DFT results

## tetragonal IrTi (space group P4/mmm, No. 123), [001] axis strained by -2.4%, remaining dimensions unchanged
DFT-HSE06 results
calculated electronic band gap: 0.00 eV
expt.: unstrained IrTi (phase not stated): band gap 0 eV (a metal, no gap)